* BN (F-43m, No. 216), (O_N + C_N) complex, charge +1, spin 1/2, about C1 symmetry, nucleus: N with 4 B at 1.54 to 1.59 Å, 2.6 Å from the atom with the most spin: HSE isotropic ¹⁴N hyperfine coupling a 5.07 MHz, axial ¹⁴N hyperfine coupling b (A∥ = a + 2b) 3.54 MHz, quadrupole coupling eQVzz/h of ¹⁴N 0.49 MHz, field-gradient asymmetry η 0.55, net spin on the atom (in its Voronoi cell) 0.053 electrons, net s spin on the atom (in its PAW sphere) 0.002 electrons
* hexagonal La2O3 (P-3m1), N on O's site next to N on O's site, charge +2, spin 1, on the O site with 6 La at a mean 2.73 Å and the O site with 4 La at a mean 2.39 Å, about Cs symmetry, nucleus: N with 1 N at 1.26 Å and 3 La at 2.46 to 2.61 Å, part of the defect, 1.26 Å from the atom with the most spin: r2SCAN on HSE06 geometries (remark: in a test radical the isotropic part was over 25% off the all-electron value) isotropic ¹⁴N hyperfine coupling a 17.2 MHz, axial ¹⁴N hyperfine coupling b (A∥ = a + 2b) -10.4 MHz
* wurtzite GaN (P63mc, No. 186), (Vac_N + In_Ga) complex, charge +2, spin 1/2, about Cs symmetry, nucleus: N with 3 Ga at 1.92 to 1.95 Å and 1 In at 2.11 Å, 2.11 Å from the atom with the most spin: PBEsol on HSE06 geometries isotropic ¹⁴N hyperfine coupling a 4.13 MHz, axial ¹⁴N hyperfine coupling b (A∥ = a + 2b) 2.48 MHz, quadrupole coupling eQVzz/h of ¹⁴N 0.71 MHz, net spin on the atom (in its Voronoi cell) 0.049 electrons
* wurtzite AlN (P63mc, No. 186), (Vac_Al + Be_Al) complex, charge -1, spin 3/2, about Cs symmetry, nucleus: N with 3 Al at 1.87 Å, 3.44 Å from the atom with the most spin: PBEsol on HSE06 geometries (remark: a state with opposed spins is lower; the ground state is unsure) isotropic ¹⁴N hyperfine coupling a 7.27 MHz, axial ¹⁴N hyperfine coupling b (A∥ = a + 2b) 9.97 MHz, quadrupole coupling eQVzz/h of ¹⁴N 4.39 MHz, net spin on the atom (in its Voronoi cell) 0.672 electrons
* cubic diamond (C), (S_C + N_C) complex, charge +2, spin 1/2, about C3v symmetry, nucleus: N with 3 C at 1.49 Å and 1 S at 1.98 Å, part of the defect and with the most spin: PBEsol on HSE06 geometries isotropic ¹⁴N hyperfine coupling a 80.9 MHz, axial ¹⁴N hyperfine coupling b (A∥ = a + 2b) 25.4 MHz, quadrupole coupling eQVzz/h of ¹⁴N -2.45 MHz, net spin on the atom (in its Voronoi cell) 0.407 electrons
* baddeleyite-type HfO2, (Sn_Hf + N_O) complex, charge +2, spin 1/2, on the O site with 3 Hf at a mean 2.08 Å, about C1 symmetry, nucleus: N with 1 O at 1.39 Å and 2 Hf at 2.14 to 2.24 Å, part of the defect and with the most spin: PBEsol on HSE06 geometries isotropic ¹⁴N hyperfine coupling a 21.9 MHz, axial ¹⁴N hyperfine coupling b (A∥ = a + 2b) 35.9 MHz, quadrupole coupling eQVzz/h of ¹⁴N -6.64 MHz, net spin on the atom (in its Voronoi cell) 0.705 electrons
* InGaZnO4 (P2/m, No. 10), (N_O + N_O) complex, Ga and Zn ordered in rows, charge +2, spin 1, on the O site with 2 Ga and 2 Zn at a mean 1.99 Å and the O site with 3 In and 1 Zn at a mean 2.12 Å, about C1 symmetry, nucleus: N with 1 N at 1.29 Å, 1 Zn at 2.01 Å and 1 In at 2.22 Å, part of the defect and with the most spin: PBEsol on HSE06 geometries (remark: the ground state is unsure) isotropic ¹⁴N hyperfine coupling a 11.0 MHz, axial ¹⁴N hyperfine coupling b (A∥ = a + 2b) -11.7 MHz, quadrupole coupling eQVzz/h of ¹⁴N 0.85 MHz, net spin on the atom (in its Voronoi cell) 0.887 electrons
* beta-Si3N4 (P63/m, No. 176), Pd_Si defect, charge -1, spin 3/2, about Cs symmetry, nucleus: N with 2 Si at 1.66 to 1.67 Å and 1 Pd at 2.01 Å, 2.01 Å from the atom with the most spin, mean of 2 alike: HSE (remark: the ground state is unsure) isotropic ¹⁴N hyperfine coupling a 10.5 MHz, axial ¹⁴N hyperfine coupling b (A∥ = a + 2b) 3.18 MHz, quadrupole coupling eQVzz/h of ¹⁴N -2.17 MHz, field-gradient asymmetry η 0.58, net spin on the atom (in its Voronoi cell) 0.251 electrons, net s spin on the atom (in its PAW sphere) 0.013 electrons